First-principles data

## Mn7 Pd9 (space group I4/mmm, #139), Al at infinite dilution
DFT (r2SCAN) results
remark: it replaces Mn; with a chemical potential of -0.88 eV for the replaced atom
heat of solution from its element: -1.99 eV

## Ag1 B4 F1 O6 (001) (space group C2, #5), top layer O, then BO
DFT (r2SCAN) results
outer atoms move out from slab middle (O): -0.04 Å